Calculated properties

| Formula | Symmetry | Case | Functional | Acceptor ionisation energy (EA − EV) [eV] | Trap depth of the deepest defect level, relative to the nearest band edge [eV] |
|---|---|---|---|---|---|
| cesium lithium chloride (CsLiCl₂) | P4/nmm | lithium-site vacancy | r2SCAN, against HSE06's band edges | 1.93 | 1.93 |